DFT results

hexagonal Ge2W5As2Te10 (P-6m2) by a learned potential, which relaxed it where DFT didn't -> volume after relaxation with a machine-learning potential only 24.80 Å³/atom, formation energy of the structure optimised solely with a machine-learnt potential -0.091 eV/atom, ML-potential energy above competing phases at the potential's own optimised structure 36 meV atom⁻¹
cubic BaNaSb (F-43m) by r2SCAN -> ΔE_f -0.99 eV/atom
cubic InRuZrLi (F-43m) by r2SCAN -> volume 17.1 Å³/atom
monoclinic NbMnPb2O6 (Cm) by r²SCAN+U -> magnetization M 0.00 μ_B/atom
monoclinic GaFeCs2S4 (C2) by r²SCAN+rVV10 -> magnetization M 0.00 μ_B/atom
hexagonal caesium auride (P63/mmc) by PBE -> ΔE_f -0.27 eV/atom
monoclinic TiBAsO6 (P2) by HSE06 -> computed VBM–CBM gap 5.66 eV
CsAuTe (Cmcm) by HSEsol -> ΔE_f -0.74 eV/atom
tetragonal InEuBS4 (I-4) by r²SCAN+rVV10 (remark: the magnetic order is undecided) -> highest magnetic moment on any atom 6.83 μB, volume magnetization μ_0M 0.56 T, E(lowest non-FM order) − E(FM) 0.0 meV per magnetic atom
L21 GaNi2Sc by PBE -> computed VBM–CBM gap 0.00 eV
hexagonal MoNbSi4 (P6222) by r2SCAN -> ΔE_f -0.47 eV/atom
tetragonal CoMgB (P4/nmm) by PBEsol -> ΔE_f -0.25 eV/atom
Y2CuSi3 (P6/mmm) by r2SCAN -> volume 18.7 Å³/atom
hexagonal GaCuTh (P63/mmc) by r2SCAN -> volume 21.1 Å³/atom
cubic ReLaRa2O6 (Fm-3m) by PBE0 -> ΔE_f -2.60 eV/atom
orthorhombic MnBaCl4 (Cmc21) by r²SCAN+U+rVV10 -> magnetization M 0.00 μ_B/atom
hexagonal Pt2MgY (P63/mmc) by r2SCAN -> theoretical density 10.78 g/cm^3, decomposition energy (negative if stable) 18 meV atom⁻¹, crystal binding energy relative to isolated atoms 5.41 eV/atom, DOS at the Fermi level 0.38 per eV per atom
cubic SnCaSr (F-43m) by r²SCAN with spin-orbit coupling -> r2SCAN overall share of conduction-band-edge spins along a single axis 33 %, valley splitting Δ_v of the valence band edge at the r²SCAN level 0.000 meV
MnTi4N5 (P4/nmm) by r2SCAN -> computed VBM–CBM gap 0.00 eV
rhombohedral Os3Ca2Li (R-3m) by r2SCAN -> magnetization M 0.00 μ_B/atom
brannerite-type copper(II) metavanadate (C2/m) by r²SCAN+U+rVV10 -> magnetization M 0.00 μ_B/atom
tetragonal CoZrGeO (P4/nmm) by r2SCAN -> G 77 GPa, elastic modulus (E) 200 GPa
monoclinic RuO4Se (C2/m) by HSE06+D3 -> computed direct band gap 2.27 eV, theoretical density 5.70 g/cm^3
rhombohedral BiGe3Te2 (R-3m) by r²SCAN+D4 -> volume 29.4 Å³/atom